Simulation summary

crystal  case  method  remark  (+1/0) charge transition level above the VBM of 4H-SiC [eV]
trivalent carbon defect bonded to three silicon atoms near the interface of SiO$_2$ on the polar faces of 4H-SiC  d = 1.0 Å into 4H-SiC, interface 2: SiO$_2$/C-face 4H-SiC(000$\bar{1}$)  HISS  one site in one model; one charge is only metastable; the same calculation in HSE06 failed its lab check  -0.16